Calculated properties

compound  space group  case  theory  result
SrAl<sub>4</sub>  I4/mmm  Cs-on-Sr substitution (Cs<sub>Sr</sub>), substituted fraction x = 1/5  PBEsol  electronic density of states near the Fermi level (within about 0.4 eV) 0.276 states/eV per atom
1T-platinum ditelluride  -  neutral Pt on the Te site (Pt<sub>Te</sub>), 27-atom supercell  r2SCAN  electronic density of states near the Fermi level (within about 0.4 eV) 0.310 states/eV per atom
HfTiNb<sub>2</sub>N<sub>4</sub>  Pmm2  -  PBE  electronic density of states near the Fermi level (within about 0.4 eV) 0.400 states/eV per atom
YCo<sub>5</sub>  P6/mmm  Zn-on-Co substitution (Zn<sub>Co</sub>) (6-fold site), dopant: Zn, 3.33%  PBEsol  electronic density of states near the Fermi level (within about 0.4 eV) 1.394 states/eV per atom; spin polarization around the Fermi energy -63.10 %; total magnetization of the cell 38.53 μ_B; max. atomic spin moment m<sub>s</sub> 1.453 μ_B